Computed values

| crystal | space group | functional | average distance between Rb and its 17 nearest neighbours [Å] | average distance between Cs and its 17 nearest neighbours [Å] |
|---|---|---|---|---|
| Cs3RbPd2Se4 | Cm | hybrid DFT (HSE06) | 4.010 | 4.018 |